1. bare Mo(110) versus amorphous Si₃N₄ with surface densities of 4.3 nm⁻² NH₂ and 4.3 nm⁻² NH, initial uptake of MoO2Br2 after the inhibitor acetylacetone (enol) (100 Pa; a layer with a one-molecule gap in each cell wherever it stays), precursor at 10 Pa: transition-state theory on optB88-vdW//r2SCAN+rVV10 (no better than guessing on published processes) (remark: r2SCAN+rVV10 missed its lab check on sticking probabilities; first steps on ideal surfaces, not a film's selectivity; one patch of a glass that a learned potential made; the slab has a lower form; this approach missed its lab check on selectivity; uptake on Mo(110) may be too high) log10 of the uptake rate on Mo(110) over that on Si3N4 (250 °C) 6.3, log10 of the uptake rate on Mo(110) over that on Si3N4 (400 °C) 5.6, log10 of the uptake rate on Mo(110) over that on Si3N4 (550 °C) 5.2
2. isolated neutral Zr–Rh atom pair, lowest electronic state found, spin-unrestricted: scalar-relativistic CCSD(T) (remark: unlike r2SCAN's) net number of unpaired spins (0.45 Å apart) 1, net number of unpaired spins (0.5 Å apart) 1
3. gas-phase ion-pair formation e⁻ + Zr(NMe2)2(OH) → Zr(NMe2)(OH)⁺ + NMe2⁻ + e⁻: PBE0-D3(BJ)//ωB97X-D3(BJ) (remark: not checked against measurements) thermochemical threshold energy at 0 K 9.09 eV
4. third transition state in the aqueous cleavage of the Si-N bond of Si(NH2)2F-NHSiH3 (a cluster model of silicon nitride) by water, 4 further explicit waters, in pure water, associative path; at this point: 2 H transfers: ωB97M-V/SMD//B3LYP-D4 Si-N Wiberg bond order (bond to the leaving group) 0.78, intrinsic atomic orbital charge on the central Si 1.81 e, intrinsic atomic orbital charge on the leaving N -1.18 e